Compound  Case  Method  Remark  Estimated outward kinetic energy of the ejected HF after a recoil of 1.587 eV [eV]
rearranged form of amorphous HfO2 with F, then modified (added HF: 5.0 per nm²)  recoil ejection of HF from the surface, kick along the outward normal to the group HF as a whole, which has 1 F-Hf bond to the surface and whose F lies 2.49 Å below the highest atom, 1.19 nm² cell at 0 K  r2SCAN molecular dynamics  not checked against measurements; may be off, as the trajectory didn't conserve energy well; a learned potential made the glass  0.03